First-principles data

DFT-r2SCAN gives the (110) surface of OsBeGe (I4mm) a surface formation energy of 2.0 J m-2.
r2SCAN+U gives FeTi3Nb2O12 (Pmna) a bulk modulus K of 185 GPa.